Simulation summary

Formula & Space group & System & Method & Remark & Result \\
\hline
Ti at the Σ7 (321)/[-111] symmetric tilt GB in bcc Mo & - & 0.93 nm² per solute atom & r2SCAN meta-GGA & only its sign was checked against measurements & solute-induced change in the work of separation per solute atom in the Rice-Wang model, lowest-energy site on either fracture surface (negative = embrittling) -0.06 eV; ΔW$_{sep}$ (solute at its lowest-energy fracture-surface site) -0.01 J m⁻² \\
MoCl$_5$-treated amorphous Ta$_2$O$_5$ (4.7 OH/nm², bearing MoCl$_4$* and Cl*, with one O transferred from the surface to Mo in the optimized geometry) & - & reaction MoOCl4* + H2 → MoHOCl3* + HCl, 1.27 nm² slab cell, gas phase at 10 Pa & transition-state theory on rev-vdW-DF2//r2SCAN+rVV10 & not checked against measurements; one patch of a glass that a learned potential made; the precursor's own reaction is doubtful; the reference surface relaxed to a lower form; the slab has a lower form & log10 of the site-normalised net rate (s⁻¹) at 150 °C, parallel reactions not considered -11.2; log10 of the site-normalised net rate (s⁻¹) at 250 °C, parallel reactions not considered -8.6; log10 of the site-normalised net rate (s⁻¹) at 350 °C, parallel reactions not considered -6.8; log10 of the site-normalised net rate (s⁻¹) at 450 °C, parallel reactions not considered -5.5 \\
gaseous MoO2 & - & name: molybdenum dioxide & ωB97M-V//ωB97X-D3(BJ) & - & Mo(5s) character of the attached electron's orbital at the anion's equilibrium geometry 49 %; Mo(4d) character of the attached electron's orbital at the anion's equilibrium geometry 24 %; O(2p) character of the attached electron's orbital at the anion's equilibrium geometry 11 %; fraction of the relaxed anion's excess-electron orbital outside the occupied free-atom shells 16 %; root-mean-square orbital radius r$_{rms}$ of the excess electron (relaxed anion) 1.8 Å \\
monoclinic HfO2 & P21/c & interstitial Hf, charge -1, spin 1/2, about C1 symmetry & HSE06 hybrid DFT & - & total spin population on the Hf atoms 0.70 electrons; total spin population on the O atoms 0.30 electrons \\
reactant complex of the gas-phase oxidative addition RhCp + HCl → RhHCpCl & - & multiplicity = 3 & PBE0-D3(BJ)//ωB97X-D3(BJ) & not checked against measurements & enthalpy relative to the separated reactants at 298 K -50.9 kJ/mol \\
4H-SiC & P63mc & F on C's site next to a vacancy of Si, 4H polytype, charge +1, spin 1, on the hexagonal site of Si and the quasi-cubic site of C, about Cs symmetry, nucleus: F with 2 Si at 1.88 Å, part of the defect, 3.27 Å from the atom with the most spin & PBEsol on HSE06 geometries & rough, as it's sensitive to the k-mesh; in a test radical the isotropic part was over 25% off the all-electron value & isotropic part of the fluorine-19 hyperfine coupling -7.83 MHz; anisotropic hf coupling A$_{aniso}$ of ¹⁹F (A∥ = A$_{iso}$ + 2A_aniso) -0.97 MHz \\
hexagonal La$_2$O$_3$ & - & Bi dopant on a La site, energetically preferred configuration in each charge state & r2SCAN meta-GGA & not checked against measurements & lowest principal value of the defect elastic dipole, q = +2, Fermi energy at the valence-band maximum (expansion positive) -3.1 eV; intermediate principal component of the defect elastic dipole in charge state +2, Fermi energy at the valence-band maximum, positive for a defect that expands the host -3.1 eV; largest principal value of the elastic dipole tensor in charge state +2 with the Fermi level at the VBM (positive for lattice expansion) 7.5 eV \\
amorphous SiO$_2$ with 4.1×10¹⁴ OH/cm² & - & reaction [C4H9O3P]H* + RuO4 → [C4H9O3P]ORuO2(OH)* at a full inhibitor layer of butylphosphonic acid (bound by BuPO3H2 + OH* → PC4H10O3* + H2O; 3.4 per nm²), less one molecule per cell,, supercell area of 1.45 nm² & HSE06-D3(BJ)//r2SCAN+rVV10 & not checked against measurements; one patch of a glass that a learned potential made; the slab has a lower form & reaction energy with the products still adsorbed, referenced to the separated reactants -2.08 eV \\